Crystal, Symmetry, Case, Functional, out-of-plane strain normal to (0001) [%]
calcite-type gallium borate, -, -3% biaxial strain in the (0001) plane, PBE, 2.373
Ba2LaO6Ta, #148, +3% biaxial strain in the (0001) plane, PBE, -2.419
Ge2MoTi, #187, +1.6% biaxial strain in the (0001) plane, r2SCAN, -1.820
selenium, #152, +1% biaxial strain in the (0001) plane, PBE+D3(BJ), -0.511
1T-RhTe2, P-3m1, +1.2% biaxial strain in the (0001) plane, PBEsol, -1.294
Co2Fe2Ni, #160, -4.5% biaxial strain in the (0001) plane, PBE, 2.141
MoNbSe2Te2, #187, +1% biaxial strain in the (0001) plane, rev-vdW-DF2, -0.470
Hf2N7Ti3Zr2, #160, +0.75% biaxial strain in the (0001) plane, LDA, -0.627
Ga2N7Sc5, #166, +1% biaxial strain in the (0001) plane, PBE, -0.435
Bi5SbTe6, #156, -0.75% biaxial strain in the (0001) plane, PBE+D3(BJ), 0.856
ordered In0.5Ga0.5N, #156, -1% biaxial strain in the (0001) plane, PBEsol, 0.593
Ge3Si, P3m1, -2.25% biaxial strain in the (0001) plane, PBEsol, 0.858
ordered Cd0.5Zn0.5S, #156, -1% biaxial strain in the (0001) plane, PBEsol, 0.735
312 MAX phase C2GeTi3, -, +1.5% biaxial strain in the (0001) plane, PBEsol, -0.831
molybdenum mononitride, #194, -1.6% biaxial strain in the (0001) plane, PBEsol, 0.924
AlGa3N3Sb, #156, +1% biaxial strain in the (0001) plane, rev-vdW-DF2, -0.284